Calculated properties

| formula | symmetry | method | result |
|---|---|---|---|
| Rb2OsO2F4 | C2/m | DFT (r2SCAN) | mean Bader basin volume (Rb) 24.1 Å³; mean Bader basin volume (Os) 10.3 Å³; mean Bader basin volume (O) 15.6 Å³; mean Bader basin volume (F) 14.4 Å³ |
| Na4Au2AsP | Amm2 | DFT (r2SCAN) | mean Bader basin volume (Na) 10.1 Å³; mean Bader basin volume (Au) 31.1 Å³; mean Bader basin volume (As) 37.7 Å³; mean Bader basin volume (P) 34.9 Å³ |
| SnH2F2 | P2_1 | r²SCAN+rVV10 | mean Bader basin volume (Sn) 25.7 Å³; mean Bader basin volume (H) 7.8 Å³; mean Bader basin volume (F) 14.9 Å³ |
| Sc3Ir2Zn3 | P-62m | DFT (r2SCAN) | mean Bader basin volume (Sc) 10.8 Å³; mean Bader basin volume (Ir) 25.8 Å³; mean Bader basin volume (Zn) 19.3 Å³ |
| iridium (Ir) | P6_3/mmc | DFT (r2SCAN) | mean Bader basin volume (Ir) 14.2 Å³ |
| Ba2ScHfS6 | Fm-3m | r²SCAN+rVV10 | mean Bader basin volume (Ba) 27.5 Å³; mean Bader basin volume (Sc) 9.4 Å³; mean Bader basin volume (Hf) 11.6 Å³; mean Bader basin volume (S) 28.5 Å³ |
| Ti2AlSn | I-4m2 | DFT (r2SCAN) | mean Bader basin volume (Ti) 12.8 Å³; mean Bader basin volume (Al) 18.7 Å³; mean Bader basin volume (Sn) 26.2 Å³ |
| Nb3Cu3C | Fd-3m | DFT (r2SCAN) | mean Bader basin volume (Nb) 14.3 Å³; mean Bader basin volume (Cu) 13.9 Å³; mean Bader basin volume (C) 10.9 Å³ |
| Mn2Au3Al | Cmmm | DFT (r2SCAN) | mean Bader basin volume (Mn) 11.4 Å³; mean Bader basin volume (Au) 22.7 Å³; mean Bader basin volume (Al) 7.0 Å³ |
| In3AlF6 | Fm-3m | DFT (r2SCAN) | mean Bader basin volume (In) 26.6 Å³; mean Bader basin volume (Al) 3.0 Å³; mean Bader basin volume (F) 14.4 Å³ |
| Cs3LiU2Te6 | C2/m | r²SCAN+rVV10 | mean Bader basin volume (Cs) 40.1 Å³; mean Bader basin volume (Li) 4.8 Å³; mean Bader basin volume (U) 23.1 Å³; mean Bader basin volume (Te) 49.9 Å³ |
| Rb3TcF8 | P63mc | DFT (r2SCAN) | mean Bader basin volume (Rb) 25.4 Å³; mean Bader basin volume (Tc) 9.3 Å³; mean Bader basin volume (F) 15.0 Å³ |
| MnPS3 | R-3 | r²SCAN+rVV10 | mean Bader basin volume (Mn) 11.6 Å³; mean Bader basin volume (P) 10.9 Å³; mean Bader basin volume (S) 26.4 Å³ |
| Ba4BiAsO | Cmcm | r²SCAN+rVV10 | mean Bader basin volume (Ba) 29.4 Å³; mean Bader basin volume (Bi) 58.8 Å³; mean Bader basin volume (As) 50.7 Å³; mean Bader basin volume (O) 16.7 Å³ |
| Cs2SO4 | Pnma | DFT (r2SCAN) | mean Bader basin volume (Cs) 34.5 Å³; mean Bader basin volume (S) 3.5 Å³; mean Bader basin volume (O) 17.3 Å³ |
| Nb2PdGa3 | P63/mmc | DFT (r2SCAN) | mean Bader basin volume (Nb) 16.3 Å³; mean Bader basin volume (Pd) 17.8 Å³; mean Bader basin volume (Ga) 14.0 Å³ |
| LiSn2IBr4 | C2/m | r²SCAN+rVV10 | mean Bader basin volume (Li) 3.9 Å³; mean Bader basin volume (Sn) 23.5 Å³; mean Bader basin volume (I) 42.4 Å³; mean Bader basin volume (Br) 35.1 Å³ |
| Mg2RhPt | P4/mmm | DFT (r2SCAN) | mean Bader basin volume (Mg) 5.0 Å³; mean Bader basin volume (Rh) 23.6 Å³; mean Bader basin volume (Pt) 26.3 Å³ |
| Ho2Au2Sn | P42/mnm | DFT (r2SCAN) | mean Bader basin volume (Ho) 16.1 Å³; mean Bader basin volume (Au) 26.4 Å³; mean Bader basin volume (Sn) 28.9 Å³ |
| Cs2TlIrCl6 | Fm-3m | r²SCAN+rVV10 | mean Bader basin volume (Cs) 38.8 Å³; mean Bader basin volume (Tl) 26.9 Å³; mean Bader basin volume (Ir) 14.9 Å³; mean Bader basin volume (Cl) 29.8 Å³ |
| ZrCo5Si3 | P6_3/m | DFT (r2SCAN) | mean Bader basin volume (Zr) 13.0 Å³; mean Bader basin volume (Co) 12.1 Å³; mean Bader basin volume (Si) 11.5 Å³ |
| LiPa2Br11 | Ibam | r²SCAN+rVV10 | mean Bader basin volume (Li) 4.7 Å³; mean Bader basin volume (Pa) 19.2 Å³; mean Bader basin volume (Br) 40.1 Å³ |
| Mg3Rh5P2 | P4/mbm | DFT (r2SCAN) | mean Bader basin volume (Mg) 5.6 Å³; mean Bader basin volume (Rh) 20.9 Å³; mean Bader basin volume (P) 13.1 Å³ |
| Pd5IrSe12 | C2/m | r²SCAN+rVV10 | mean Bader basin volume (Pd) 15.5 Å³; mean Bader basin volume (Ir) 17.4 Å³; mean Bader basin volume (Se) 23.4 Å³ |